Calculated properties

tetragonal rutile SnO2, substitutional niobium on the tin site adjacent to substitutional gallium on the tin site (Nb_Sn–Ga_Sn), charge +1, spin 1/2, about Cs symmetry, nucleus: Sn with 6 O at 2.02 to 2.21 Å, 2.21 Å from the atom with the most spin, mean of 2 alike | HSE06 (remark: the isotropic part lacks core polarization) | isotropic component of the tin-119 hyperfine tensor 104 MHz | anisotropic part (A∥ − a)/2 of the ¹¹⁹Sn hyperfine interaction 5.41 MHz